r²SCAN+D4 predicts that Y₄As₃ (space group R3̄m, rhombohedral) has a volumetric mass density of 5.17 g/cm^3, a signed distance to the hull of all other phases (positive above) of 55 meV per atom and an electronic DOS g(EF) of 0.39 per eV per atom.
DFT-r2SCAN predicts that Ca₄Bi₆O₁₃ (space group Amm2, orthorhombic) has a volumetric mass density of 7.19 g/cm^3, a signed distance to the hull of all other phases (positive above) of 4 meV per atom and a cohesive energy of 4.55 eV/atom.
DFT-r2SCAN predicts that GaTiO3 (space group P-31m) has a volumetric mass density of 4.11 g/cm^3, a signed distance to the hull of all other phases (positive above) of 36 meV per atom and a cohesive energy of 5.88 eV/atom.
In the lab, Ni2P2O7 (β, C2/m) shows a density of 4.1698 g/cm³ (single crystal, 853 K, X-ray density, high-temperature Weissenberg X-ray). r²SCAN+U predicts that sigma-Ni₂P₂O₇ has a volumetric mass density of 4.23 g/cm^3 and a signed distance to the hull of all other phases (positive above) of -12 meV per atom.
DFT-PBEsol predicts that CaRhBi (space group Pnma) has a volumetric mass density of 8.65 g/cm^3, a signed distance to the hull of all other phases (positive above) of 12 meV per atom and an electronic DOS g(EF) of 0.52 per eV per atom.
DFT-r2SCAN predicts that CuMg₂InS₄ (space group Pmn2₁, orthorhombic) has a volumetric mass density of 3.35 g/cm^3 and a signed distance to the hull of all other phases (positive above) of 29 meV per atom.
DFT-r2SCAN gives Hf₃CSb (space group Cmcm, orthorhombic) a volumetric mass density of 12.38 g/cm^3, a signed distance to the hull of all other phases (positive above) of -32 meV per atom, a cohesive energy of 6.69 eV/atom and an electronic DOS g(EF) of 0.39 per eV per atom.
DFT-r2SCAN gives Ba₃Ni₂O₆ (space group I4/mmm, tetragonal) a volumetric mass density of 6.32 g/cm^3, a signed distance to the hull of all other phases (positive above) of 94 meV per atom, a cohesive energy of 5.00 eV/atom and an electronic DOS g(EF) of 0.35 per eV per atom.